Calculated properties

compound & space group & case & theory & remark & result \\
\hline
NaLaZr2O6 & R3 & -2.25% strain applied along the [1-100] axis & r²SCAN & - & strain energy 4.442 meV atom⁻¹; applied uniaxial stress (σ > 0 for tension) -4.538 GPa \\
Ta3Mo5 & Imm2 & under biaxial strain of +2% in the (100) plane & PET-OMat-S (machine-learned potential) & - & strain energy 16.26 meV atom⁻¹; average in-plane stress (tensile positive) 7.692 GPa \\
As2SSe2 & R-3m & +2.4% strain along [11-20], no Poisson relaxation & PET-OMat-S+D3(BJ) (machine-learned potential) & - & strain energy 4.011 meV atom⁻¹; applied uniaxial stress (σ > 0 for tension) 2.331 GPa \\
Na2InBiI6 & R3 & under biaxial strain of +1% in the (0001) plane & CHGNet 0.3.0 (machine-learned potential) & - & strain energy 0.200 meV atom⁻¹; average in-plane stress (tensile positive) 0.076 GPa \\
Sc2PdSi2 & C2/m & +2.4% uniaxial strain along [001], other dimensions held & PET-OMAD-S (machine-learned potential) & - & strain energy 5.340 meV atom⁻¹; applied uniaxial stress (σ > 0 for tension) 4.109 GPa \\
ordered HfS0.5Se1.5 & P3m1 & -3% biaxial strain in (0001), no Poisson relaxation & r2SCAN+D3(BJ) & doubtful & strain energy 24.07 meV atom⁻¹ \\
Sb2InSn & P4/mmm & under biaxial strain of -1% in the (001) plane & r2SCAN+D3(BJ) & doubtful & strain energy 2.712 meV atom⁻¹ \\
Cu2CdGeSe2Te2 & C2 & -2.4% biaxial strain in (010), no Poisson relaxation & MACE-MPA-0 (machine-learned potential) & - & strain energy 9.937 meV atom⁻¹; average in-plane stress (tensile positive) -2.623 GPa \\
Au8Ag & I4/mmm & -0.5% strain applied along the [110] axis & r²SCAN & doubtful: the k-mesh, or the interpolation on it, may be too coarse & strain energy 0.185 meV atom⁻¹; applied uniaxial stress (σ > 0 for tension) -0.706 GPa \\
LuScTa2O8 & P2 & under biaxial strain of +0.75% in the (100) plane & r²SCAN & - & strain energy 0.652 meV atom⁻¹; average in-plane stress (tensile positive) 1.468 GPa \\
Rb3KCu2Sb2 & Pm & -3.6% uniaxial strain along [100] & r²SCAN & - & strain energy 1.470 meV atom⁻¹; applied uniaxial stress (σ > 0 for tension) -0.356 GPa \\
LaF2I & R-3m & under biaxial strain of +1.5% in the (0001) plane & rev-vdW-DF2 & - & strain energy 4.701 meV atom⁻¹; average in-plane stress (tensile positive) 2.185 GPa \\
zircon-type LuVO4 & I41/amd & -1.5% biaxial strain in the (001) plane & PET-MAD-S 1.6 (machine-learned potential) & - & strain energy 4.935 meV atom⁻¹; average in-plane stress (tensile positive) -4.240 GPa \\
rhombohedral ScCuO2 & - & under biaxial strain of +1.5% in the (11-20) plane & rigid-ion Morse (force field) & - & strain energy 6.869 meV atom⁻¹; average in-plane stress (tensile positive) 5.583 GPa \\
SrRuO3 (monostrontium ruthenate) & Imma & under biaxial strain of -2% in the (010) plane & PET-OMat-S (machine-learned potential) & - & strain energy 11.41 meV atom⁻¹; average in-plane stress (tensile positive) -7.191 GPa \\
BaSr2Ti3O9 & P-3m1 & +2.4% strain along [11-20], no Poisson relaxation & r²SCAN & - & strain energy 6.923 meV atom⁻¹; applied uniaxial stress (σ > 0 for tension) 7.807 GPa \\
ordered Hg0.75Zn0.25Se & Amm2 & under biaxial strain of +1.5% in the (100) plane & r²SCAN & - & strain energy 3.108 meV atom⁻¹; average in-plane stress (tensile positive) 1.228 GPa \\
rhombohedral graphite (carbon) & - & +0.75% strain applied along the [11-20] axis & optB88-vdW & - & strain energy 1.502 meV atom⁻¹; applied uniaxial stress (σ > 0 for tension) 7.295 GPa \\
Fe4Ir & I4/m & under biaxial strain of +2.4% in the (100) plane & PET-OMat-S (machine-learned potential) & - & strain energy 11.25 meV atom⁻¹; average in-plane stress (tensile positive) 5.925 GPa \\
WPdNi2Ge2 & P4mm & sheared by +1.12% between the [110] and [001] axes & MACE-MPA-0 (machine-learned potential) & - & strain energy 0.255 meV atom⁻¹; shear stress component 0.533 GPa \\
LaYScAlO6 & R3 & -1% strain applied along the [11-20] axis & r²SCAN & - & strain energy 0.950 meV atom⁻¹; applied uniaxial stress (σ > 0 for tension) -2.284 GPa \\
Pt2Ag5Au5 & Pmmm & -2% strain applied along the [010] axis & r²SCAN & doubtful & strain energy 1.585 meV atom⁻¹ \\
ZnIn2Se4 (zinc indium selenide) & R3m & under biaxial strain of +3% in the (0001) plane & r2SCAN+D3(BJ) & - & strain energy 15.05 meV atom⁻¹; average in-plane stress (tensile positive) 2.966 GPa \\
MgAl2O4 (magnesium aluminium oxide) & R3m & -1.2% strain applied along the [11-20] axis & rigid-ion Morse (force field) & - & strain energy 0.996 meV atom⁻¹; applied uniaxial stress (σ > 0 for tension) -2.872 GPa \\